Computed values

SevenNet-l3i5 (machine-learned potential) gives K$_2$O$_6$BrCl (Cm, monoclinic) a shear modulus (Hill average) of 8.81 GPa and a Young's modulus (Hill average) of 22.28 GPa.